Calculated properties

a-SiO2 with a surface OH coverage of 4.1 per nm², MoOF4 adsorbed, simulation cell cross-section 1.45 nm²
functional: transition-state theory on r2SCAN+rVV10
remark: not checked against measurements; one patch of a glass that a learned potential made; the slab has a lower form
Arrhenius activation energy for molecular desorption (250 °C): 0.96 eV
log10 of the pre-exponential factor for molecular desorption in s⁻¹ at 250 °C: 17.4
150 °C rate constant for desorption as the intact molecule, as log10(k/s⁻¹): 5.9
250 °C rate constant for desorption as the intact molecule, as log10(k/s⁻¹): 8.1
350 °C rate constant for desorption as the intact molecule, as log10(k/s⁻¹): 9.6
450 °C rate constant for desorption as the intact molecule, as log10(k/s⁻¹): 10.6